Computed values

## rutile SnO$_{2}$, temperature: 300
HSE results
lattice thermal conductivity along the c axis at 300 K (BTE, HSE06): 61.23 W m-1 K-1
measured: thermal conductivity 51.4 W/(m K) (tetragonal, single crystal, along c, 298 K, laser flash)

## Ag$_{2}$InBS$_{4}$ (#82), temperature: 300
HSE results
lattice thermal conductivity along the c axis at 300 K (BTE, HSE06): 0.69 W m-1 K-1

## In$_{2}$Ti$_{2}$O$_{7}$ (#12), temperature: 300
HSE results
lattice thermal conductivity along the c axis at 300 K (BTE, HSE06): 6.56 W m-1 K-1

## NbCl4 (C2/m), temperature: 300
HSE06+D3 results
lattice thermal conductivity along the c axis at 300 K (BTE, HSE06): 0.95 W m-1 K-1